- cubic CeUSb2 [Fd-3m, no. 227]: r²SCAN saturation magnetic polarisation J_s 0.34 T, magnitude of the spin polarization at the Fermi level 51 %, energy by which FM order is favored over the best competing order 18 meV per magnetic atom
- monoclinic Ba6Ge2O [P2_1/c, no. 14]: r²SCAN saturation magnetic polarisation J_s 0.00 T
- triclinic Ni19FeO20 [P-1, no. 2]: r2SCAN+U saturation magnetic polarisation J_s 0.06 T
- Mg4Ta6Mo6Zn2C9 [C2/m]: r2SCAN-L saturation magnetic polarisation J_s 0.00 T, magnitude of the spin polarization at the Fermi level 0.00 %
- Co24OsPt23 [Cm]: r²SCAN saturation magnetic polarisation J_s 1.05 T, magnitude of the spin polarization at the Fermi level 45 %, energy by which FM order is favored over the best competing order 14 meV per magnetic atom
- MgV4O10 [P-1]: r2SCAN+U (remark: the magnetic order is undecided) saturation magnetic polarisation J_s 0.13 T, energy by which FM order is favored over the best competing order 0.0 meV per magnetic atom
- hexagonal ScCoGe [P-62m, no. 189]: r²SCAN (remark: the magnetic order is undecided) saturation magnetic polarisation J_s 0.00 T, magnitude of the spin polarization at the Fermi level 0.00 %, energy by which FM order is favored over the best competing order -36 meV per magnetic atom
- orthorhombic Mn10RhPd33I2 [Amm2, no. 38]: r²SCAN (remark: the magnetic order is undecided) saturation magnetic polarisation J_s 0.03 T, magnitude of the spin polarization at the Fermi level 6 %, energy by which FM order is favored over the best competing order -41 meV per magnetic atom
- tetragonal FeAl [P4/mmm, no. 123]: r²SCAN saturation magnetic polarisation J_s 0.00 T, magnitude of the spin polarization at the Fermi level 0.00 %, energy by which FM order is favored over the best competing order -180 meV per magnetic atom
- trigonal Sc24Mg8B32F3 [P3m1, no. 156]: r²SCAN (remark: the magnetic order is undecided) saturation magnetic polarisation J_s 0.01 T, magnitude of the spin polarization at the Fermi level 0.00 %, energy by which FM order is favored over the best competing order 4 meV per magnetic atom
- tetragonal CuNi4O5 [I4/m, no. 87]: r2SCAN+U saturation magnetic polarisation J_s 0.00 T, energy by which FM order is favored over the best competing order -103 meV per magnetic atom
- LaNi2Pt3 [P6/mmm]: r²SCAN (remark: the magnetic order is undecided) saturation magnetic polarisation J_s 0.00 T, energy by which FM order is favored over the best competing order -2 meV per magnetic atom
- NiCr2O4 [R-3m]: r2SCAN+U (remark: the magnetic order is undecided) saturation magnetic polarisation J_s 0.00 T; vs expt.: NiCr2O4 (spinel, Fd-3m): saturation moment per atom = 0.0457 μB
- rhombohedral Nb2Be17 [R-3m, no. 166]: r2SCAN-L saturation magnetic polarisation J_s 0.00 T, magnitude of the spin polarization at the Fermi level 0.00 %
- triclinic CuHf3V8O24 [P-1, no. 2]: HSE saturation magnetic polarisation J_s 0.00 T, energy by which FM order is favored over the best competing order -11.6 meV per magnetic atom
- Ca2Cu6Pt7AuO24 [P-1]: r2SCAN+U (remark: the magnetic order is undecided) saturation magnetic polarisation J_s 0.08 T
- Ca3BeV12O32 [P1]: HSE (remark: the magnetic order is undecided) saturation magnetic polarisation J_s 0.07 T, energy by which FM order is favored over the best competing order 0.0 meV per magnetic atom
- VO2 [C2/m]: r²SCAN saturation magnetic polarisation J_s 0.32 T, magnitude of the spin polarization at the Fermi level 100 %, energy by which FM order is favored over the best competing order 12 meV per magnetic atom
- triclinic Ba4Mn4MoO3(PO4)(P2O7)3 [P1, no. 1]: r2SCAN+U (remark: the magnetic order is undecided) saturation magnetic polarisation J_s 0.18 T, energy by which FM order is favored over the best competing order -12 meV per magnetic atom
- Bi2O3(SeO4) [P21/c]: r2SCAN+rVV10 saturation magnetic polarisation J_s 0.00 T
- tetragonal CoMn2O6 [P4_2/mnm, no. 136]: r2SCAN+U saturation magnetic polarisation J_s 0.00 T, energy by which FM order is favored over the best competing order -16 meV per magnetic atom